Computed values

Crystal, Space group, Case, Method, Strong-absorption onset (α = 10 μm⁻¹) [eV], R(589 nm) [%], Refractive index n (λ = 589 nm), Extinction coefficient κ (λ = 589 nm), Refractive index n (λ = 193 nm), Extinction coefficient κ (λ = 193 nm), expt.
zinc oxide, "P3m1, #156", "+3.6% biaxial strain in the (0001) plane, other dimensions held", M08-HX, 5.734, 7.128, 1.728, 0.000, 1.914, 0.336, "unstrained ZnO (P63mc): refractive index 2.02 (average, white pigment)"